Computed values

According to GGA-PBEsol, ZrSc [Pmma] (1 + 1 superlattice) has an e-ph coupling constant of 0.906 and an electronic mean free path ℓ at room temperature of 2.126 nm.

At the HSE level, Ti2CuHg [P4/mmm] shows an atomic volume of 16.2 Å³ per atom.

At the GGA-PBEsol level, cubic antiperovskite Ca3GeO [Pm-3m, no. 221] (P = 4 GPa) (remark: without LO-TO splitting) shows a highest-frequency Γ mode without LO–TO splitting of 390 cm⁻¹.

According to HSE, ordered K1.75Na0.25Se [P-43m, no. 215] has a computed band gap of 3.02 eV.